| formula | case | functional | remark | κ_lat at 300 K with boundary scattering (L = 20 nm) [W m⁻¹ K⁻¹] | κ_lat at 300 K with boundary scattering (L = 100 nm) [W m⁻¹ K⁻¹] | κ_lat at 300 K with boundary scattering (L = 1000 nm) [W m⁻¹ K⁻¹] |
|---|---|---|---|---|---|---|
| 4H-SiC | Sc-on-C substitution (Sc_C), Sc_C(h) in 4H, charge state +3, 2 unpaired e⁻, off-center, interstitial–vacancy-pair-like, phonon scattering by free carriers omitted, N = 1×10^20 cm^-3, orientationally averaged | r2SCAN + T-matrix and Boltzmann transport | this method missed its lab check on dopants that give free carriers; the defect's scattering is probably a little low; leaves out scattering by the defect's spin or reorientation | 20.4 | 36.9 | 60.2 |